1. CoNiCu3Al5 (space group P4mm): PBEsol+SOC net magnetization 0.05 Bohr magnetons per atom
2. trigonal Pt2SSe5Sn (space group P3m1): r²SCANh theoretical largest energy gap near the Fermi level 0.663 eV, theoretical highest occupied to lowest unoccupied eigenvalue gap 0.663 eV
3. alpha-quartz silica (space group P3221), Yb-on-Si substitution, 1 in 9: GGA-PBEsol net spin magnetization integrated over the cell 2 μB, largest atomic spin magnetic moment 0.964 μB
4. trigonal AgGa2Pd2Sc (11-20) surface (space group P-3m1), 8.8 Å film: HISS DOS within ~0.2 eV of EF 0.335 states/eV per atom
5. 2H-tungsten diselenide, Ru-on-W substitution, 1 in 8: r²SCAN+D3(BJ) net spin magnetization integrated over the cell 2 μB, largest atomic spin magnetic moment 0.841 μB
6. Y2RhPd (space group P4/mmm): r2SCAN meta-GGA DOS within ~0.4 eV of EF 0.533 states/eV per atom
7. CdI2-type zirconium ditelluride, Re-on-Zr substitution, 1 in 9: HSE06 hybrid DFT DOS within ~0.4 eV of EF 0.182 states/eV per atom, spin polarisation near the Fermi level -21.35 %, largest atomic spin magnetic moment 2.315 μB
8. Hf2Sn (space group I4/mcm): r2SCAN meta-GGA length of lattice vector a 6.873 Å, cell length c 5.584 Å
9. rhombohedral Cd5HgSe6 (space group R3), Sb-on-Se substitution (site 3 of 4), 1 in 12: MACE-MPA-0+D3(BJ) (machine-learned potential) substitutional energy 1.75 eV
10. rhombohedral RbS2Sc (11-20) surface (space group R-3m), 9.5 Å film: HISS theoretical bandgap energy 3.23 eV
11. Al2NiPt, (110)-oriented slab, about 8 Å thick, with Ti for the outermost Al: HSEsol theoretical bandgap energy 0.00 eV
12. tetragonal Cu2IrNi (110) surface (space group P4mm), 3.7 Å film: SevenNet-l3i5 (machine-learned potential) surface formation energy 1.67 J m-2
13. trigonal Ba3Mg4Sb6Zn2 (space group P31m): GGA-PBEsol mean atomic volume 30.4 Å³/atom
14. VCo3 (space group Pm-3m), Hf substituting for V, 12.5% Hf: HISS DOS within ~0.4 eV of EF 0.263 states/eV per atom
15. MoSi2-type Ti2Pd (space group I4/mmm), Bi substituting for Pd, 1 in 9: PET-MAD-S 1.6 (machine-learned potential) substitutional energy 1.44 eV
16. Au4InSnSb2 (space group I4/mmm), (100) surface, 8.5 Å film: optB88-vdW (remark: doubtful) DOS within ~0.2 eV of EF 0.405 states/eV per atom
17. tetragonal GeSi2 (space group P43212): DFT-LDA (remark: doubtful: it includes the strain energy of another functional's geometry) formation enthalpy 0.15 eV per atom
18. tetragonal AuLa2Rh2 (100) surface (space group P4/mbm), 7.4 Å film: r²SCAN+D3(BJ) vacuum work function 2.53 eV
19. KTe2Zr, (11-20)-oriented slab, about 8 Å thick (on the ordered crystal's own axes): HSEsol DOS within ~0.2 eV of EF 0.383 states/eV per atom
20. monoclinic Hg2Mo2O7 (space group P2/c), Zn-on-Hg substitution, 1 in 8: GGA-PBEsol substitutional energy -0.73 eV
21. monoclinic Cd4STe5Zn2 (space group Cm): r2SCAN meta-GGA length of lattice vector a 19.43 Å, length of lattice vector b 4.441 Å, cell length c 8.901 Å
22. tetragonal AuRuTa (space group I4mm): sX-LDA theoretical bandgap energy 0.00 eV
23. Hf2GaN (space group R3m), (11-20) surface, 7.9 Å film: GGA-PBEsol DOS within ~0.2 eV of EF 0.644 states/eV per atom
24. tetragonal In2Mg6Sr (space group P4/mmm): WC mean atomic volume 25.3 Å³/atom